Simulation summary

r2SCAN + defect scattering theory run on Al6Re [Cmcm] (remark: not checked against measurements; this defect holds the excess only above a site fraction of about 4e-09 at 400 °C; only the initial slope, as a whole at.% may add far less) finished: residual resistivity per at.% of excess Re (dilute limit, with Re on Al's site as the compensating defect, at the 8f Al site) = 97.4 μΩ cm